First-principles data

We ran r2SCAN on Au2Ba (P6/mmm) and found that its computed band gap with SOC is 0.00 eV.

When CoLa3Ca (Pm-3m) is calculated with r2SCAN, the reflectance dip wavelength is 650 nm and the reflectivity at the dip is 50 %.

We ran r2SCAN on CuCaSr2Ba (P4/mmm) and found that its CIE 1976 lightness is 84, its a* value is -9, its b* (CIELAB color) is 17 and its C* is 19.

When Bi2BaF12 (P1) is calculated with r2SCAN+rVV10, the 2p orbital population per F atom (occupied states) is 5.6 and the occupied F 2p band center relative to the valence band maximum is -1.26 eV.